DFT results

At the ωB97M-V//PBE0-D3(BJ) level, the gas-phase reaction InCl3(OMe2) → InCl3 + Me2O (remark: this method missed its lab check) shows a bond dissociation enthalpy, ΔH_298 of 100.0 kJ/mol, a ΔG<sub>r</sub> at 298 K and 1 bar of 56 kJ/mol, a ΔG<sub>r</sub> at 500 K and 1 bar of 25 kJ/mol and a ΔG<sub>r</sub> at 700 K and 1 bar of -6 kJ/mol. According to ωB97M-V//ωB97X-D3(BJ), ion-pair production in the gas phase (e + Si(O)H(OH) → SiH(OH)⁺ + O⁻ + e) (remark: not checked against measurements) has a 0 K thermochemical limit for the reaction of 13.45 eV.